crystal & space group & system & functional & remark & result \\
\hline
InSn (010) surface & C2/m, No. 12 & 8.2 Å thin film & optB88-vdW & doubtful: the k-mesh, or the interpolation on it, may be too coarse & density of states within about 0.2 eV of the Fermi energy 0.581 states/eV per atom \\
CoCuSn2 (10-10) surface & P-3m1, No. 164 & 10.3 Å thin film & r2SCAN & - & density of states within about 0.2 eV of the Fermi energy 0.704 states/eV per atom \\
CoNi2Si6 & I4/mmm, No. 139 & - & PBE & - & density of states within about 0.2 eV of the Fermi energy 0.155 states/eV per atom \\
HfNbC2 & R-3m, No. 166 & - & r2SCAN & - & density of states within about 0.2 eV of the Fermi energy 0.296 states/eV per atom; mean Fermi velocity ⟨v_F⟩ 6.803 10⁵ m/s \\
Fe2CoAl (110) surface & P4/mmm, No. 123 & 7.7 Å thin film & PBEsol & - & density of states within about 0.2 eV of the Fermi energy 1.011 states/eV per atom; DOS spin polarization near E_F -59.79 %; highest spin magnetic moment among all atomic sites 2.435 μ_B \\
hexagonal close-packed Zr (10-11) surface & - & 12.1 Å thin film & LDA & - & density of states within about 0.2 eV of the Fermi energy 1.369 states/eV per atom \\
LaNiSnH2 (11-20) surface & P63/mmc, No. 194 & 6.7 Å thin film & r2SCAN & - & density of states within about 0.2 eV of the Fermi energy 0.534 states/eV per atom \\
PtPdSn8 & C222 & (100) surface, 13.1 Å film & PBE & - & density of states within about 0.2 eV of the Fermi energy 0.517 states/eV per atom \\
CoCuSi2 & Pmc21, No. 26 & - & PBEsol & - & density of states within about 0.2 eV of the Fermi energy 0.304 states/eV per atom \\
W2MoSi6 & C2/m & (100) surface, 11.7 Å film & r2SCAN+SOC & - & density of states within about 0.2 eV of the Fermi energy 0.296 states/eV per atom \\
AuCu3-type LaPd3 (111) surface & - & 9.6 Å thin film & rev-vdW-DF2 & - & density of states within about 0.2 eV of the Fermi energy 0.358 states/eV per atom \\
MnP-type NiGe (100) surface & - & 5.3 Å thin film & PBE & - & density of states within about 0.2 eV of the Fermi energy 0.624 states/eV per atom \\
Rh2Cu3Al5 (010) surface & Cm, No. 8 & 6.1 Å thin film & r2SCAN & - & density of states within about 0.2 eV of the Fermi energy 0.429 states/eV per atom \\
ZrTi2N2O (110) surface & I4mm, No. 107 & 4.4 Å thin film & PBE & - & density of states within about 0.2 eV of the Fermi energy 0.586 states/eV per atom \\
MoReNi4 & C2/m & (100) surface, 3.8 Å film & PBE & - & density of states within about 0.2 eV of the Fermi energy 2.167 states/eV per atom \\
MoAl12 (001) surface & Im-3, No. 204 & 7.6 Å thin film & PBE & - & density of states within about 0.2 eV of the Fermi energy 0.405 states/eV per atom \\
TiGeSi (001) surface & C2/c, No. 15 & 8.6 Å thin film & PBEsol & - & density of states within about 0.2 eV of the Fermi energy 0.858 states/eV per atom \\
Ga-I & - & - & PBE & - & density of states within about 0.2 eV of the Fermi energy 0.217 states/eV per atom \\
WMoSi4 (010) surface & Cmmm, No. 65 & 7.9 Å thin film & PBE & - & density of states within about 0.2 eV of the Fermi energy 0.494 states/eV per atom \\
In2NP & P3m1, No. 156 & - & PBE+D3(BJ) & - & density of states within about 0.2 eV of the Fermi energy 0.117 states/eV per atom \\
CrB-type NbB (001) surface & Cmcm, No. 63 & 9.5 Å thin film & PBEsol & - & density of states within about 0.2 eV of the Fermi energy 0.302 states/eV per atom \\
CuAl3 & R-3m, No. 166 & - & PBEsol & - & density of states within about 0.2 eV of the Fermi energy 0.361 states/eV per atom \\
SnGe & Pmma, No. 51 & - & LDA & - & density of states within about 0.2 eV of the Fermi energy 0.062 states/eV per atom \\
ZrTi2N3 & P-3m1 & - & PBEsol & - & density of states within about 0.2 eV of the Fermi energy 0.357 states/eV per atom \\
PtCoOSe & R3m, No. 160 & - & PBE & doubtful & density of states within about 0.2 eV of the Fermi energy 0.428 states/eV per atom \\
TaNb2N3 & Amm2 & (010) surface, 5.9 Å film & PBE & - & density of states within about 0.2 eV of the Fermi energy 0.613 states/eV per atom \\
TiO & - & (11-20) film, about 8 Å thick & MS2 & - & density of states within about 0.2 eV of the Fermi energy 0.691 states/eV per atom \\
CaZrCo4Si4 (010) surface & C2/m, No. 12 & 5.7 Å thin film & r2SCAN & - & density of states within about 0.2 eV of the Fermi energy 0.682 states/eV per atom \\
GeCSi6 (010) surface & Cm, No. 8 & 5.5 Å thin film & LDA & doubtful: the cells may differ in a second way, such as a distortion that only some of them made, so their differences needn't come from the stated change & density of states within about 0.2 eV of the Fermi energy 0.271 states/eV per atom \\
AuGa & Pnma, No. 62 & - & PBEsol & - & density of states within about 0.2 eV of the Fermi energy 0.268 states/eV per atom \\
TaWMo2Si8 & Cmm2 & (010) surface, 3.9 Å film & PBE & - & density of states within about 0.2 eV of the Fermi energy 1.108 states/eV per atom \\
TiCrH & Amm2 & - & PBE & - & density of states within about 0.2 eV of the Fermi energy 0.806 states/eV per atom; mean Fermi velocity ⟨v_F⟩ 3.260 10⁵ m/s; G_VRH 68.61 GPa; Hill-averaged Young's modulus 180.8 GPa; Poisson's ratio (Voigt–Reuss–Hill average) 0.318; polycrystalline longitudinal sound velocity 6.822 km s⁻¹ \\